chlorine adatom on hydrogen-terminated silicon (100)-(2×1) with one hydrogen atom on each dimer atom, coverage of 0.85 nm⁻² by ωB97M-V//r2SCAN+rVV10 (remark: not checked against measurements; a bond of the surface opens) => binding energy to the surface (negative if bound) -1.90 eV, binding energy relative to ½ Cl2 (negative = more stable than ½ Cl2) -0.65 eV
β-Si3N4(0001) with a NH2 coverage of 6.0 nm⁻² and a NH coverage of 6.0 nm⁻², etch step (*N)SiF3 + HF(g) + NH3(g) → *NH + NH3(g) + SiF4(g) (HF breaking the last Si-N back bond, with NH3 as the proton's relay; once the site has reacted with 2 HF; the site also has a dative bond), lateral cell area of 1.50 nm² by RPBE//r2SCAN+rVV10 (remark: not checked against measurements; the reference surface relaxed to a lower form) => co-adsorption energy of both molecules before reaction (negative if bound) -0.60 eV, ΔE_r from isolated reactants to desorbed products -1.05 eV, reaction energy before product desorption, relative to the separated reactants -1.08 eV, E_des,total (both gaseous products) 0.03 eV
amorphous HfO2 with 6.7 OH per nm², reaction O-H* + Hf(NMe2)4 → O-Hf(NMe2)3* + HNMe2 (Hf(NMe2)4 = tetrakis(dimethylamido)hafnium) at a full inhibitor layer of trimethoxy(propyl)silane (bound by Si(nPr)(OMe)3 + H* → SiC5H13O2* + CH4O; 2.5 per nm²), 1.19 nm² cell by ωB97M-V//r2SCAN+rVV10 (remark: not checked against measurements; one patch of a glass that a learned potential made) => E(adsorbed products) − E(separated reactants) 0.20 eV, overall energy change of reaction from isolated reactants to isolated products 0.23 eV
amorphous InGaZnO4 (a-InGaZnO4), Ga atom (bonded to 4 O and 1 H; to 5 O without the defect; 1.83 Å from the defect) at an O vacancy holding one H (charge +1; as H on metal; the missing O was bonded to 1 In, 1 Ga and 1 Zn; nearest metals Zn at 1.9 Å, Ga at 2.0 Å, In at 2.2 Å, Ga at 2.6 Å and Ga at 2.9 Å) by HSE06 on r2SCAN geometries (remark: such values missed their lab check; a learned potential made the glass) => ⁷¹Ga NMR quadrupolar coupling parameter C_Q -13.0 MHz
Zn-W co-doped h-BN-like AlN (6.25% Zn, 2.08% W of cation sites), constrained to be planar, zero pressure, one Al44Zn3WN48 SQS by r2SCAN (remark: not checked against measurements) => a 3.303 Å, lattice constant c 4.195 Å
aqueous reaction of HF with Si(NH2)2(OH)–NHSiH3 (a molecular model of silicon nitride) to cleave the Si–N linkage, 3 additional explicit water molecules, 1 M etchant, associative pathway, not the lowest path found by r2SCAN-D4/SMD//B3LYP-D4 (remark: this method missed its lab check; ωB97M-V's Si-N barriers are far below those from measured etch rates) => ΔG‡ at 25 °C (maximum rise in G from the reactants or any prior minimum) 43.0 kJ/mol
gaseous TeMe(SMe), name: (methanethiolato)(methyl)tellurium by ωB97X-D3(BJ) => Te(center)–C(ligand) distance 2.130 Å, Te-S internuclear distance 2.347 Å, θ(C–Te–S) 97 deg
gaseous WCl2(OH)⁻, triplet, anion of: dichloro(hydroxo)tungsten by ωB97X-D3(BJ) (remark: a ground state's spin is unsure) => W(center)–Cl(ligand) distance 2.315 Å, W-O internuclear distance 1.899 Å, angle subtended at W by two Cl atoms 131 deg, θ(Cl–W–O) 115 deg
gas-phase dissociative electron attachment e⁻ + AlMe(NH2)2 → AlMe(NH2) + NH2⁻ by B2GP-PLYP-D3(BJ)//ωB97X-D3(BJ) (remark: not checked against measurements) => thermodynamic energy threshold E_thr at 0 K 3.93 eV
gas-phase dissociative ionization e⁻ + CuCl(CNMe) → Cu(CNMe) + Cl⁺ + 2 e⁻, CNMe: methyl isocyanide by B2GP-PLYP-D3(BJ)//ωB97X-D3(BJ) (remark: not checked against measurements) => thermodynamic energy threshold E_thr at 0 K 18.17 eV
substitutional Cl at the O site in amorphous Ga2O3, site: O, original coordination: 4 Ga (1.86, 1.94, 2.05, 2.08 Å) by HISS (remark: a learned potential made the glass; not checked against measurements; one site in one model; includes a lasting rearrangement of the glass; a lower form of another sort isn't counted) => incorporation energy of ½Cl2 into the O vacancy (initial charge 0, final charge +1, Fermi energy at the CBM, negative if exothermic) -0.34 eV, incorporation energy of ½Cl2 into the O vacancy (initial charge +2, final charge +1, Fermi energy at the CBM, negative if exothermic) -1.96 eV
layered hexagonal (held flat) Al0.83Sc0.17N with Y on 8.33% of the cation sites, stress-free, one quasi-random Al36Sc8Y4N48 cell by r2SCAN+rVV10 => ECN of N 4.4, mean bond distance of N to its bonded neighbours 2.002 Å
one Mo atom on free-standing graphene with a divacancy whose 4 rim atoms are alternately substituted by N and O by RPBE on r2SCAN+rVV10 geometries (remark: not checked against measurements; leaving the opening costs more) => permeation barrier across the sheet, referenced to the landing site 0.19 eV
the gas-phase reaction Al(N(CH3)2)(CH3)2 → Al(CH3)2 + N(CH3)2 by ωB97M(2)//PBE0-D3(BJ) (remark: not checked against measurements) => reaction enthalpy at 298 K 405.6 kJ/mol
gaseous Ni(dmamp), name: (1-dimethylamino-2-methyl-2-propoxo)nickel by ωB97X-D3(BJ) => Hirshfeld charge of the nickel atom 0.16 e, Hirshfeld charge on the 1-dimethylamino-2-methyl-2-propoxo ligand -0.16 e, Hirshfeld N_α − N_β for the Ni atom 0.92, Hirshfeld spin population on the 1-dimethylamino-2-methyl-2-propoxo ligand 0.08
gas-phase dissociative ionization e⁻ + GaHEt → GaH + C2H5⁺ + 2 e⁻ by B2GP-PLYP-D3(BJ)//ωB97X-D3(BJ) (remark: not checked against measurements) => thermodynamic energy threshold E_thr at 0 K 9.37 eV
isolated neutral Be–W diatomic system, energy: CM frame, scattering: classical, potential: repulsive part, state: lowest found by scalar-relativistic CCSD(T) (remark: not checked against measurements) => momentum-transfer cross section at 100 eV 2.35 Å², momentum-transfer cross section at 300 eV 1.33 Å², momentum-transfer cross section at 1000 eV 0.620 Å², momentum-transfer cross section at 3000 eV 0.274 Å²
surface reaction CHCC(O)CHCCC_ads → CHCC(O)CHC_ads + C2_ads over Ir(211) by rev-vdW-DF2 => C–C distance at the transition state (breaking bond) 2.03 Å, imaginary frequency of the transition state (magnitude, rigid slab) 466 1/cm, q_ads(TS), net Bader charge -1.21 e, ZPVE correction to the forward barrier height -0.10 eV
4H-silicon carbide, Si_i, 4H polytype, charge +3, spin 1/2, about C3v symmetry, nucleus: Si with 4 C at 1.83 to 2.06 Å and 1 Si at 2.36 Å, 2.36 Å from the atom with the most spin, mean of 3 alike by HSE06 (remark: this charge is never the stable one; the isotropic part lacks core polarization) => weakest principal silicon-29 hyperfine coupling -48.0 MHz, median-magnitude eigenvalue of A(²⁹Si) -49.2 MHz, ²⁹Si HF tensor principal value A_ii (largest in magnitude) -49.5 MHz
NiSc (space group Pm-3m), at the r2SCAN equilibrium geometry by LAK => areal ballistic conductance for transport normal to the (001) plane 0.920 ×10¹⁵ S/m², areal ballistic conductance for transport normal to the (110) plane 1.05 ×10¹⁵ S/m², areal ballistic conductance for transport normal to the (111) plane 1.12 ×10¹⁵ S/m²
a-SiO2 with a surface OH coverage of 4.1 per nm², isopropoxodimethylaluminium adsorbed on a full inhibitor layer of acetic acid (bound by AcOH + OH* → C2H3O2* + H2O; 3.4 per nm²), less one molecule per cell,, lateral cell area: 1.45 nm² by ωB97M-V//r2SCAN+rVV10 (remark: not checked against measurements; one patch of a glass that a learned potential made; the slab has a lower form) => molecular adsorption energy (negative if bound) -1.43 eV
gas-phase dissociative ionization e⁻ + Ru(Me-amd)2 → Ru(Me-amd) + Me-amd⁺ (rearranged) + 2 e⁻, Me-amd: N,N'-dimethylacetamidinato by ωB97M-V//ωB97X-D3(BJ) (remark: not checked against measurements; a ground state's spin is unsure) => thermodynamic energy threshold E_thr at 0 K 12.61 eV
Al(CH3)2F(ads) → Al(CH3)2(ads) + F(ads) on the W(110) surface by harmonic transition-state theory on RPBE//rev-vdW-DF2 (remark: a bond is so stretched that an adsorbate may be little more than its pieces) => log10(k_f/s⁻¹) at 200 °C 8.8, log10(k_f/s⁻¹) at 300 °C 9.8, log10(k_f/s⁻¹) at 400 °C 10.4
amorphous In-Ga-Zn oxide (In:Ga:Zn = 2:1:1), O atom (bonded to 1 In, 1 Ga and 1 Zn; 2.76 Å from the defect) at an O vacancy (charge 0; the missing O was bonded to 1 In and 2 Ga; nearest metals In at 1.5 Å, Ga at 1.7 Å, Ga at 2.8 Å, Zn at 3.2 Å and Zn at 3.3 Å) by r2SCAN (remark: such values missed their lab check; a learned potential made the glass) => ¹⁷O QCC (C_Q) 5.33 MHz, η (EFG) 0.35
amorphous In-Zn oxide (In:Zn = 1:2), O atom (bonded to 1 In and 3 Zn at 1.89 to 2.20 Å), defect-free, quenched sample 2 by LAK on r2SCAN geometries (remark: such values missed their lab check; a learned potential made the glass) => ¹⁷O QCC (C_Q) -2.07 MHz
indium nitride, B_In by r2SCAN (remark: this charge state isn't settled) => net atomic charge of B from Bader analysis, defect charge state +4 2.26 e, net atomic charge of B from Bader analysis, defect charge state +1 2.22 e
conversion of aqueous [Ni(H2O)6]²⁺ to [Ni(C6H5O3)(H2O)4]⁺ with uptake of one C6H5O3⁻ and loss of 2 H2O, ligand, in any protonation state: maltolate by ωB97M-V/SMD//B3LYP-D4 with 12 explicit outer waters (remark: this method missed its lab check; the method's mean absolute error on like measurements is 1.8 log units) => log K for binding at 25 °C 9.6, standard reaction free energy ΔG° at 25 °C -54.9 kJ/mol
2-atom Mn cluster on the bare, p(2×2)-reconstructed Ge(100) surface with buckled dimers, putative ground state, reactive adsorption included by rev-vdW-DF2 (remark: the same calculation in r2SCAN+rVV10 missed its lab check; an atom lies within the surface; it reacts with the surface, and a lower structure may well be missing; its magnetic state differs between methods) => energy per atom to break the cluster up completely into isolated adatoms on the surface 0.16 eV
divanadium nitride (space group P-31m), vacancy-mediated tungsten diffusion, occupying the V lattice site, associated with a missing V atom by HSE06 on r2SCAN geometries (remark: not checked against measurements; a lower path may be missing; a hybrid on so coarse a k-mesh is unreliable in a metal; activation energies built on it missed their lab check) => migration barrier in all three dimensions 1.53 eV
hexagonal lanthanum oxide, V_O, charge -2, spin 1, on the O site with 4 La at a mean 2.39 Å, about C3v symmetry, nucleus: La with 7 O at 2.37 to 2.77 Å, 6.02 Å from the atom with the most spin by r2SCAN on HSE06 geometries (remark: hardly checked against measurements for such a metal; the orbital term is left out, and may be large; the isotropic part lacks core polarization) => A_iso(¹³⁹La) -65.6 MHz, b(¹³⁹La) (A∥ = a_iso + 2b) -6.01 MHz
clean Cu(111), reaction Hf(NMe2)4 → C8H23HfN4* + H* (by C-H scission; Hf(NMe2)4 = tetrakis(dimethylamido)hafnium) at a full inhibitor layer of CF3COOH (bound by CF3COOH → C2O2F3* + ½ H2; 6.1 per nm²), 1.48 nm² supercell, gas pressure 10 Pa by transition-state theory on optB88-vdW//r2SCAN+rVV10 (remark: not checked against measurements; a higher saddle may lie on the way; a surface atom is drawn up, over an unknown barrier; an unconfirmed saddle; the adsorbed precursor is ionized, so this holds only at about one per cell; the inhibitors move aside, over an unknown barrier; with estimated vibrations) => Arrhenius activation energy referenced to the adsorbed state at 250 °C 3.03 eV, log10 of the forward rate constant from the adsorbed state (s⁻¹) at 250 °C -19.3
gallium nitride, V_N–V_Ga, total magnetization (μB): 1 for q = +3, 2 for q = +2 by r2SCAN (remark: the spin is unsure; may be a broken-symmetry spin state; one charge would lose its carrier to a band; this method missed its lab check) => charge-state transition level (3+/2+) referenced to the VBM -0.48 eV, charge-state transition level (3+/2+) under the CBM 2.84 eV